Calculated properties

## Ga1 N1, F-F pair (FN–FN), charge +1, spin 1/2, about C1 symmetry, nucleus: Ga with 3 N at 1.93 to 1.96 Å, 3.09 Å from the atom with the most spin
PBEsol on HSE06 geometries results
remark: this charge is never the stable one; the isotropic part lacks core polarization
isotropic hf interaction constant a of ⁶⁹Ga: 563 MHz
Ga-69 dipolar hyperfine constant A_dip (A∥ = A_iso + 2A_dip): 27.1 MHz